Formula & Space group & Method & Remark & Result \\
\hline
Pb$_2$MgSnS$_4$ & P2/m, No. 10 & HLE17 & - & directionally averaged hole effective mass (harmonic mean) 0.151 m0 \\
InSiTe$_2$S & C2, No. 5 & rVV10 & doubtful: the gap is so narrow that the bands may be inverted & directionally averaged hole effective mass (harmonic mean) 0.484 m0 \\
CaFeOTe & P21/m & DFT (r2SCAN) & - & directionally averaged hole effective mass (harmonic mean) 1.926 m0; highest Gamma-point phonon wavenumber of the calculated cell 534.2 cm⁻¹ \\
NaAlSe$_2$ & I$\bar{4}$2d, No. 122 & DFT (r2SCAN) & - & directionally averaged hole effective mass (harmonic mean) 0.639 m0 \\
ordered In$_{0.5}$Al$_{0.25}$Ga$_{0.25}$S$_{0.5}$Te$_{0.25}$Se$_{0.25}$ & Pm, No. 6 & TASK & - & directionally averaged hole effective mass (harmonic mean) 0.654 m0 \\
Mg$_2$HgI$_4$ & R$\bar{3}$m, No. 166 & r2SCAN+rVV10 & - & directionally averaged hole effective mass (harmonic mean) 1.864 m0 \\
LiInO$_2$ & R$\bar{3}$m, No. 166 & TM & doubtful & directionally averaged hole effective mass (harmonic mean) 1.107 m0 \\
LiAuO$_2$ & Cmcm, No. 63 & vdW-DF2 & doubtful & directionally averaged hole effective mass (harmonic mean) 1.924 m0 \\